DFT results

Formula	Space group	System	Theory	Remark	Result
In4Ga2P3Sb3	Cm	-0.8% biaxial strain in the (001) plane	MACE-MPA-0+D3(BJ) (machine-learned potential)	-	strain energy 0.846 meV per atom; mean in-plane normal stress in the tension-positive convention -0.615 GPa
Zn2PBr	-	2D slab, uniaxially strained by -1.5% along a shortest lattice vector	PBEsol+D3	-	strain energy 1.404 meV per atom; 2D uniaxial stress σ (positive in tension) -0.930 N/m
orthorhombic RuB2	-	(001) biaxial strain, ε = +1.6%	MACE-MPA-0 (machine-learned potential)	-	strain energy 7.128 meV per atom; mean in-plane normal stress in the tension-positive convention 7.559 GPa
PtPdCo2Si4	Pm, monoclinic	-3% uniaxial deformation along [010]	PBEsol	doubtful: it includes the strain energy of another functional's geometry	strain energy 1.784 meV per atom
CdZnSSe	Cm	+3% biaxial strain in the (010) plane, other dimensions held	Stillinger-Weber (force field)	-	strain energy 20.59 meV per atom; mean in-plane normal stress in the tension-positive convention 4.412 GPa
CuPt-type In0.5Ga0.5As	-	(0001) biaxial strain, ε = +1.6%	PBEsol	-	strain energy 4.808 meV per atom; mean in-plane normal stress in the tension-positive convention 1.939 GPa
ordered Ga0.5Al0.5N	P3m1, trigonal	(0001) biaxial strain, ε = +2%	PBEsol	-	strain energy 11.44 meV per atom; mean in-plane normal stress in the tension-positive convention 8.259 GPa
brucite MgH2O2	P-3m1, trigonal	shear strain of +2.25% between the [0001] and [1-100] directions	rev-vdW-DF2	-	strain energy 0.460 meV per atom; τ 0.776 GPa
ordered K0.5Na0.5ZnF3	Fm-3m, cubic	+3% uniaxial deformation along [001]	PBE	-	strain energy 3.005 meV per atom; uniaxial tensile stress (negative in compression) 2.535 GPa
natrite (Na2CO3)	-	(001) biaxial strain, ε = -1.5%	PBEsol	-	strain energy 1.933 meV per atom; mean in-plane normal stress in the tension-positive convention -1.808 GPa
Ag5In4Sn	Cm	-1% biaxial strain in the (010) plane	r2SCAN	doubtful	strain energy 0.854 meV per atom
Sr2TiSnO6	I4/m	-4.5% biaxial strain in the (100) plane	optB88-vdW	-	strain energy 58.13 meV per atom; mean in-plane normal stress in the tension-positive convention -17.20 GPa
TaW3Ag	Cm, monoclinic	-2% uniaxial deformation along [001]	EAM (force field)	-	strain energy 6.927 meV per atom; uniaxial tensile stress (negative in compression) -6.717 GPa
RbW2O6	Fm-3m, cubic	(001) biaxial strain, ε = -3%	SevenNet-l3i5 (machine-learned potential)	-	strain energy 43.46 meV per atom; mean in-plane normal stress in the tension-positive convention -18.32 GPa
SnPbGe2	P-4m2, tetragonal	(110) biaxial strain, ε = -1%	PBEsol	-	strain energy 1.480 meV per atom; mean in-plane normal stress in the tension-positive convention -0.746 GPa
Sn7Si	P3m1	+1.5% biaxial strain in the (10-10) plane, other dimensions held	r2SCAN+D3(BJ)-ATM	-	strain energy 5.129 meV per atom; mean in-plane normal stress in the tension-positive convention 1.599 GPa
perovskite-type RbNbO3	Amm2	-2.4% uniaxial strain along [001]	PET-OMat-S (machine-learned potential)	-	strain energy 2.007 meV per atom; uniaxial tensile stress (negative in compression) -2.006 GPa
ordered GaSe0.5S0.5	P63mc, hexagonal	-1.5% (0001) biaxial strain, out-of-plane dimension fixed	PET-MAD-S 1.6+D3(BJ) (machine-learned potential)	-	strain energy 4.696 meV per atom; mean in-plane normal stress in the tension-positive convention -2.276 GPa
Si-III	-	(001) biaxial strain, ε = +3%	SCC-DFTB (tight binding)	-	strain energy 21.72 meV per atom; mean in-plane normal stress in the tension-positive convention 5.996 GPa
ScGe2SbTe5	P3m1	-2% biaxial strain in the (0001) plane	LDA	-	strain energy 6.802 meV per atom; mean in-plane normal stress in the tension-positive convention -2.008 GPa
Ga2AlAs3	P3m1, trigonal	-1% uniaxial deformation along [11-20]	GFN1-xTB (tight binding)	-	strain energy 0.566 meV per atom; uniaxial tensile stress (negative in compression) -0.797 GPa
ordered Mo0.25W0.75S0.5Se1.5	-	2D slab, -1% in-plane biaxial strain	Stillinger-Weber (force field)	-	strain energy 2.876 meV per atom; average in-plane stress (tensile positive) -1.542 N/m
ordered InSe0.5S0.5	R3m, rhombohedral	+1.5% (0001) biaxial strain, out-of-plane dimension fixed	optB88-vdW	-	strain energy 3.436 meV per atom; mean in-plane normal stress in the tension-positive convention 1.190 GPa
2H-SnS2	-	+1% uniaxial deformation along [1-100]	PBEsol+D3	-	strain energy 0.752 meV per atom; uniaxial tensile stress (negative in compression) 1.178 GPa
rutile SnO2	P42/mnm, tetragonal	uniaxial strain ∥ [001]: -3%, transverse dimensions constant	LDA	-	strain energy 14.84 meV per atom; uniaxial tensile stress (negative in compression) -13.96 GPa
Ta4WTi2C7	Cm, monoclinic	(001) biaxial strain, ε = -1.6%	PET-OMAD-S (machine-learned potential)	-	strain energy 8.723 meV per atom; mean in-plane normal stress in the tension-positive convention -8.437 GPa
AlB3P4	P-43m, cubic	+1.5% uniaxial deformation along [111]	GFN1-xTB (tight binding)	-	strain energy 2.102 meV per atom; uniaxial tensile stress (negative in compression) 3.119 GPa
Al	Fm-3m, cubic	+2% (001) biaxial strain, out-of-plane dimension fixed	PBE	doubtful	strain energy 8.149 meV per atom
NbWMo2	P2/m, monoclinic	(001) biaxial strain, ε = -1%	PET-OMat-S (machine-learned potential)	-	strain energy 3.539 meV per atom; mean in-plane normal stress in the tension-positive convention -3.513 GPa
ordered Ta0.5Nb0.5N	P-3m1, trigonal	shear strain of +2.25% between the [1-100] and [0001] directions	MACE-MPA-0 (machine-learned potential)	-	strain energy 2.706 meV per atom; τ 3.562 GPa
GeSSe	P3m1, trigonal	(0001) biaxial strain, ε = -1.6%	RPBE+D3	-	strain energy 5.756 meV per atom; mean in-plane normal stress in the tension-positive convention -2.497 GPa
Y5Si3C	P63/mcm, hexagonal	+3.6% uniaxial deformation along [1-100]	MACE-MPA-0 (machine-learned potential)	-	strain energy 8.935 meV per atom; uniaxial tensile stress (negative in compression) 3.571 GPa